formula	space group	case	theory	remark	result
wurtzite CdS	-	iridium incorporated on the cadmium sublattice (Ir(Cd))	DD-RSH-CAM	spin-orbit coupling matters here, and is left out; less sure for a partly filled d or f shell	double donor level (+2/+1) above Ev 0.62 eV; double donor level (+2/+1) below Ec 2.19 eV; donor level (+1/0) above Ev 1.12 eV; donor level (+1/0) below Ec 1.69 eV
alpha-Al2O3	R-3c	F on O's site next to La on Al's site, in its lowest form at each charge	HSE06 hybrid DFT	its two charges lie on unlike sites or axes; not checked against measurements	transition level (+1/-1) above Ev 6.97 eV; pressure coefficient of the (+1/-1) transition level relative to the valence band maximum 8 meV/GPa; d[EC − ε(+1/-1)]/dP 43 meV/GPa
Ga7AlAs8	F-43m	Nb on Ga's site, an ordered alloy, on the 4a site with 4 As neighbours at a mean 2.46 Å	r2SCAN with HSE06 band edges	spin-orbit coupling matters here, and is left out; less sure for a partly filled d or f shell	donor level (+1/0) above Ev 0.36 eV; donor level (+1/0) below Ec 1.13 eV
Zn4SeS3	P-43m	Ge on Se's site, an ordered alloy	r2SCAN with HSE06 band edges	the host's gap may be too narrow	donor level (+1/0) above Ev 1.02 eV; donor level (+1/0) below Ec 2.01 eV; acceptor level (0/-1) above Ev 1.72 eV; acceptor level (0/-1) below Ec 1.32 eV; double acceptor level (-1/-2) above Ev 2.43 eV; double acceptor level (-1/-2) below Ec 0.60 eV
cubic diamond (C)	-	substitutional zirconium (Zr(C)), minimum-energy configuration at every charge state	HSE06 hybrid DFT	-	donor level (+1/0) above Ev 0.47 eV; pressure coefficient of the (+1/0) transition level relative to the valence band maximum 1 meV/GPa; d[EC − ε(+1/0)]/dP 4 meV/GPa
InAl3As4	P-43m	F on As's site, an ordered alloy	HSE06 hybrid DFT	a charge may not be stable	transition level (0/-2) above Ev 1.97 eV; transition level (0/-2) below Ec 0.18 eV
wurtzite GaN	P63mc	Ge on Ga's site next to a vacancy of Ga, net spin 3 μB at charge +1 and 2 μB at charge 0	DD-r2SCAN	the spin is unsure	donor level (+1/0) above Ev 1.27 eV; donor level (+1/0) below Ec 2.42 eV
HfZrO4	Pc	Si on Hf's site next to a vacancy of O, on the O site with 2 Hf + 1 Zr neighbours at a mean 2.11 Å, net spin 0 μB at charge 0 and 1 μB at charge -1, in a metastable form at charge 0	DD-r2SCAN	-	acceptor level (0/-1) above Ev 4.98 eV; acceptor level (0/-1) below Ec 1.35 eV
Mo_i in amorphous MgAl2O4	-	averaged over the lowest-energy site in each cell	DD-PBE0 on r2SCAN geometries	not checked against measurements; a learned potential made the glass	transition level (+4/+3) above Ev 3.19 eV; triple donor level (+3/+2) above Ev 4.36 eV; double donor level (+2/+1) above Ev 4.67 eV; donor level (+1/0) above Ev 5.61 eV
α-Bi2Te3	-	boron incorporated on the tellurium sublattice (B(Te)), Wyckoff 6c, local environment 3 × Bi and 2 × Te, avg. neighbor distance 3.36 Å	r2SCAN+rVV10 with HSE06 band edges	spin-orbit coupling matters here, and is left out; this method missed its lab check	transition level (+4/-1) above Ev 0.36 eV; transition level (+4/-1) below Ec 0.48 eV
zinc-blende BN	-	magnesium incorporated on the boron sublattice (Mg(B)), minimum-energy configuration at every charge state	HSE06 hybrid DFT	one charge would lose its carrier to a band; not checked against measurements	donor level (+1/0) above Ev -0.01 eV; pressure coefficient of the (+1/0) transition level relative to the valence band maximum 0 meV/GPa; d[EC − ε(+1/0)]/dP 4 meV/GPa
Pd_i in amorphous HfO2	-	averaged over the lowest-energy site in each cell	DD-PBE0 on r2SCAN geometries	not checked against measurements; a learned potential made the glass; an electronic state is unsure	acceptor level (0/-1) above Ev 4.93 eV
cubic ordered In0.25Al0.75P	P-43m	carbon incorporated on the aluminum sublattice (C(Al)), ordered phase of the alloy	r2SCAN with HSE06 band edges	the host's gap may be too narrow; this method missed its lab check	donor level (+1/0) above Ev 1.48 eV; donor level (+1/0) below Ec 0.93 eV; acceptor level (0/-1) above Ev 1.83 eV; acceptor level (0/-1) below Ec 0.57 eV
monoclinic Al7BN8	Cm	calcium incorporated on the boron sublattice (Ca(B)), ordered phase of the alloy	r2SCAN with HSE06 band edges + a polaron self-interaction correction	the host's gap may be too narrow; this method missed its lab check	acceptor level (0/-1) above Ev 0.95 eV; acceptor level (0/-1) below Ec 4.13 eV
rhombohedral FOY	-	iridium incorporated on the yttrium sublattice (Ir(Y))	DD-RSH-CAM	spin-orbit coupling matters here, and is left out; less sure for a partly filled d or f shell; the host's gap may be too wide	transition level (+2/0) above Ev 3.42 eV; transition level (+2/0) below Ec 5.10 eV; acceptor level (0/-1) above Ev 4.25 eV; acceptor level (0/-1) below Ec 4.27 eV; double acceptor level (-1/-2) above Ev 5.18 eV; double acceptor level (-1/-2) below Ec 3.34 eV
ZrSiO4	I41/amd	vacancy of Si, net spin 2 μB at charge 0 and 1 μB at charge -1	r2SCAN meta-GGA	the same atoms are lower as another defect; this method missed its lab check	acceptor level (0/-1) above Ev 1.48 eV; acceptor level (0/-1) below Ec 3.76 eV